DFT results

bare Ir(111), surface Ir atom (bonded to 9 Ir, and to Si of the adsorbate; 0.1 Å above the adsorbate-free surface's top heavy atom; one of 2 alike) beside the adsorbed product of the step SiMe3* → SiMe2* + Me* (earlier: SiMe3(NMe2) dissociates at its bond to NMe2), coverage 0.98 per nm² by PBEsol ΔSCF on r²SCAN+rVV10 geometries (remark: its lab check passed, but had no case like this; the product may have lower forms) => BE(Ir 4f7/2) relative to the Fermi edge with single-line experimental calibration 60.38 eV, Ir 4f7/2 chemical shift referenced to the substrate's own Ir 4f7/2 line -0.43 eV